Within r2SCAN+rVV10, one Se atom on free-standing monolayer h-BN with a 21.8° tilt boundary of pentagons and heptagons, with B-B bonds (the relaxed defect's two sides differ, and one is called the upper) (remark: bonds of the sheet break open; the atom probably desorbs more easily than it passes) is found to have a zero-point correction to the barrier to pass through the sheet from where it lands (from above) of 0.00 eV.

SiH₃N(CH₃)₂ on Si-terminated TaSi₂(101̄2) with 7.9 Br atoms per nm² preadsorbed (in-plane cell area 1.53 nm²) was studied in rev-vdW-DF2 (remark: this method missed its lab check on clean surfaces; the surface itself rearranges; an adsorbed state may be short-lived; it may split as it lands; the layer has a lower arrangement that the search missed; may include a further rebuilding of the surface; it binds differently on the clean surface), where its change in adsorbate binding energy from the clean surface (positive = weakened, negative = strengthened) equals 1.26 eV.